Within DFT (r2SCAN), orthorhombic RaOHCl (Pnma, orthorhombic) is found to have an average electron effective mass of 0.34 m₀.

BaSr2H6 (Immm) was studied in DFT (r2SCAN), where its average electron effective mass equals 0.54 m₀.

trigonal Cu₂KRb₃F₉ (P3̄m1, trigonal) was studied in DFT (r2SCAN), where its average electron effective mass equals 43.00 m₀.

Within r2SCAN+rVV10, tetragonal SnCdNa₂Se₄ (I4̄, tetragonal) is found to have an average electron effective mass of 0.27 m₀.

Within r2SCAN+rVV10, triclinic C₁₁H₁₀N₄O₃S₂ (P1̄, triclinic) is found to have an average electron effective mass of 8.20 m₀.

Within DFT (r2SCAN), tetragonal MgCs₃F₅ (I4/mcm, tetragonal) is found to have an average electron effective mass of 0.49 m₀.

Within r2SCAN+U, triclinic VFeLi₄Te₂O₁₂ (P1, triclinic) is found to have an average electron effective mass of 3.10 m₀.

Within r2SCAN+U+rVV10, trigonal InScMnBr₆ (P312, trigonal) is found to have an average electron effective mass of 4.50 m₀.